DFT results

According to RPBE//rev-vdW-DF2, the elementary step NH3* → NH2* + H* on F-covered Mo(110) with 10.7 preadsorbed F atoms per nm² (in-plane cell area 1.12 nm²) (remark: the layer has a lower arrangement that the search missed; the barrier may be too high, as the path starts above the reactants' lowest state) has a barrier height from the adsorbed reactant to the transition state of 0.96 eV, an E_a of the reverse step, with the products adsorbed apart as the reference of 1.29 eV and an E_TS(covered) − E_TS(clean), both relative to the gas phase of -0.04 eV. According to rev-vdW-DF2, the reaction Ru(EtCp)* → Ru(cyclo[C(CH2CH2)CHCHCHCH])* + H* on Ru(10-11) (remark: this method missed its lab check) has a barrier height from the adsorbed reactant to the transition state of 0.61 eV.